Simulation summary

| Crystal | Case | Functional | Remark | Reactive adsorption energy from the gas (negative if exothermic) [eV] |
|---|---|---|---|---|
| SiH$_3$(NiPr$_2$) adsorbate on bixbyite In$_2$O$_3$(111) bearing 3.4 bridging F per nm² from fluorination | coverage 0.56 per nm², reacted: its Si on 2 O, rearranged, and in the adsorbate 1 Si-H bond opened and 1 N-H bond formed, and in the surface 1 In-F and 1 In-O bonds opened | RPBE-D3//r²SCAN+rVV10 | not checked against measurements; electrons probably enter the slab's conduction band, so it's sensitive to the cell and method; other products may be lower | -2.33 |
| adsorbed ZrCl$_4$ on a bare β-Si$_3$N$_4$ (10-10) surface | coverage 0.76 per nm², reacted: split into ZrCl2 (on N and Si) and 2 × Cl (on Si), 2 Zr-Cl bonds opened | HSE06-D3//r²SCAN+rVV10 | not checked against measurements; other products may be lower | -7.23 |
| OH/monolayer MoSe$_2$, freestanding | coverage 0.66 per nm², reacted: split into O (on Mo) and SeH (with Se from the surface, unbound), 1 O-H bond opened | HSE06-D3//r²SCAN+rVV10 | not checked against measurements; other products may be lower | -0.11 |
| InMe3 adsorbed on AlN(0001), with three F for every four top Al atoms | coverage 1.00 per nm², reacted: split into InC2H6 (on Al and F) and CH3 (on Al), 1 In-C bond opened | ωB97M-V//r²SCAN+rVV10 | not checked against measurements; the slab has an unscreened polarization field; other products may be lower | -3.20 |
| WCl$_5$ on bare, buckled-dimer Si$_{0.5}$Ge$_{0.5}$(100) with p(2×2) periodicity | coverage 0.82 per nm², reacted: split into WCl3 (on Ge) and 2 × Cl (on Si), 2 W-Cl bonds opened | r²SCAN+rVV10 | this method missed its lab check; one random arrangement of the alloy; other products may be lower | -3.49 |
| F$_2$ adsorbed on GaN(0001) with NH$_2$ on 3/4 of the top Ga atoms and NH$_3$ on the remaining 1/4 | coverage 0.95 per nm², reacted: split into F (unbound) and F (on Ga), 1 F-F bond opened | RPBE-D3//r²SCAN+rVV10 | not checked against measurements; the slab has an unscreened polarization field; other products may be lower | -4.90 |
| ClF3 adsorbed on θ-TaN(0001), with a full layer of NH in the places of the next N | coverage 1.12 per nm², reacted: split into F2Cl (unbound) and HF (with H from the surface, unbound), 1 Cl-F bond opened | rev-vdW-DF2 | not checked against measurements; an idealized termination | -4.11 |
| SiH(NMe2)3 adsorbed on Ge(100)-(2×1), with one OH and one H on each dimer, and every OH on the same side of the row | coverage 0.78 per nm², reacted: SiC6H20N3O (with OH from the surface, unbound), 1 Si-H bond opened and 1 N-H bond formed | RPBE-D3//r²SCAN+rVV10 | not checked against measurements; other products may be lower | -1.39 |
| hexafluorobutadiene adsorbed on hydroxylated monoclinic HfO2(001), with 7.6 bridging OH per nm² | coverage 0.95 per nm², reacted: C4HF6 (with H from the surface, on Hf and O) | RPBE-D3//r²SCAN+rVV10 | not checked against measurements; other products may be lower | -0.97 |
| CoCp2 adsorbed on bare β-Ga2O3(010) | coverage 0.73 per nm², reacted: split into CoC5H5 (on O) and C5H5 (on Ga), 5 Co-C bonds opened | RPBE-D3//r²SCAN+rVV10 | not checked against measurements; the surface is metastable, as it has a lower form; other products may be lower | -1.87 |
| acetic acid adsorbed on bare diamond(100), with symmetric dimers (2×1) | coverage 0.99 per nm², reacted: split into C2H3O2 (on C) and H (on C), 1 O-H bond opened | HSE06-D3//r²SCAN+rVV10 | the same calculation in r2SCAN+rVV10 missed its lab check; other products may be lower | -4.64 |
| tricarbonyl(1,3-cyclohexadiene)ruthenium adsorbed on bare Cu2O(111) | coverage 0.81 per nm², reacted: split into RuC3O3 (on Cu and O) and C6H8 (on Cu), 4 Ru-C bonds opened | ωB97M-V//r²SCAN+rVV10 | not checked against measurements; other products may be lower | -1.43 |
| OH on α-cristobalite SiO$_2$ (101) with 4.9 NH$_2$ per square nanometre | coverage 0.61 per nm², reacted: its O on 1 Si, H2N came loose from the slab, and in the surface 1 Si-N bond opened | rev-vdW-DF2//r²SCAN+rVV10 | not checked against measurements; the surface is metastable, as it has a lower form; other products may be lower | -1.24 |
| O$_2$ on zinc-blende ZnS(110) covered by one H$_2$S per top-layer Zn, one third dissociated to SH + H | coverage 0.82 per nm², reacted: split into OH2 (with H2 from the surface, on Zn) and O (on S), 1 O-O bond opened | RPBE-D3//r²SCAN+rVV10 | not checked against measurements; other products may be lower | -2.63 |
| W(NtBu)2(NMe2)2 adsorbed on bare Ti(0001) | coverage 0.64 per nm², reacted: split into WC12H28N4 (on Ti) and 2 × H (on Ti), 2 C-H bonds opened | vdW-DF2 | the same calculation in r2SCAN+rVV10 missed its lab check; other products may be lower | -5.22 |
| SiHCl3 adsorbed on bare TiN(111), ending in Ti | coverage 1.08 per nm², reacted: split into SiH (on Ti) and 3 × Cl (on Ti), 3 Si-Cl bonds opened | rev-vdW-DF2 | the same calculation in r2SCAN+rVV10 missed its lab check; other products may be lower | -8.10 |
| SiMe3Cl adsorbed on bare α-Al2O3(1-102) | coverage 0.82 per nm², reacted: split into SiC3H9 (on O) and Cl (on Al), 1 Si-Cl bond opened | RPBE-D3//r²SCAN+rVV10 | not checked against measurements; other products may be lower | -1.39 |
| SiH$_3$(NiPr$_2$) on clean Cu(100) | coverage 0.99 per nm², reacted: split into SiC6H16N (on Cu) and H (on Cu), 1 Si-H bond opened | vdW-DF2 | the same calculation in r2SCAN+rVV10 missed its lab check; other products may be lower | -0.16 |
| Ta(NMe2)5 adsorbed on fluorinated rutile TiO2(110), with 5.2 terminal F and 5.2 bridging F per nm² | coverage 0.87 per nm², reacted: TaC10H30N5F (with F from the surface, unbound), 1 N-N bond formed | RPBE-D3//r²SCAN+rVV10 | not checked against measurements; electrons probably enter the slab's conduction band, so it's sensitive to the cell and method; depends on the slab's thickness; the surface is metastable, as it has a lower form; other products may be lower | -1.77 |
| ZrCp(NMe2)3 adsorbed on Si(100)-(2×1), with one F on each dimer atom | coverage 0.85 per nm², reacted: split into ZrC9H17N2F (with F from the surface, on F) and C2H6N (on Si), 1 Zr-N bond opened | ωB97M-V//r²SCAN+rVV10 | not checked against measurements; other products may be lower | -2.01 |
| enolic acetylacetone (acacH) on clean Nb(110) | coverage 0.81 per nm², reacted: split into C5H7O2 (on Nb) and H (on Nb), 1 O-H bond opened | rev-vdW-DF2 | the same calculation in r2SCAN+rVV10 missed its lab check; other products may be lower | -4.79 |
| TiCp(NMe2)3 adsorbed on bare C54-TiSi2(001) | coverage 0.64 per nm², reacted: split into TiC6H18N3 (on Si and Ti) and C5H5 (on Ti), 5 Ti-C bonds opened and 1 Ti-H bond formed | rev-vdW-DF2 | not checked against measurements; the thin slab distorts; the surface is metastable, as it has a lower form; other products may be lower | -2.53 |
| N$_2$O on the bare GaAs(110) surface | coverage 0.74 per nm², reacted: split into N2 (unbound) and O (on Ga), 1 N-O bond opened | rev-vdW-DF2//r²SCAN+rVV10 | the same calculation in r2SCAN+rVV10 missed its lab check; other products may be lower | -2.42 |
| Si$_2$Cl$_6$ on clean Al(111) | coverage 0.91 per nm², reacted: split into Si2Cl5 (on Al) and Cl (on Al), 1 Si-Cl bond opened | rev-vdW-DF2 | the same calculation in r2SCAN+rVV10 missed its lab check; other products may be lower | -1.44 |